First-principles data

DFT-r2SCAN gives Ga2Al6N7P [P3m1, #156] a density of states within about 0.4 eV of the Fermi level of 0.054 states/eV per atom.
WC predicts that Au substituting for Ag in Mo7Ag [C2/m] (1 in 4) has a density of states within about 0.4 eV of the Fermi level of 0.741 states/eV per atom.
DFT-r2SCAN gives Si at the Al position in TaW6Al [P4/mmm, #123] (site fraction 1/4) a density of states within about 0.4 eV of the Fermi level of 0.643 states/eV per atom.
DFT (LDA) predicts that a neutral Y-on-La antisite defect (site 5 of 5) in La12Y3Sc [P4/mmm, #123] (supercell of 32 atoms) has a density of states within about 0.4 eV of the Fermi level of 1.462 states/eV per atom.